Within AM05, CsRbLi2Mg2O4 (Cm) (remark: doubtful: it includes the strain energy of another functional's geometry) is found to have an E_mix (ref. CsLiMgO2 and RbLiMgO2, both C2/m) of 3.286 meV per atom.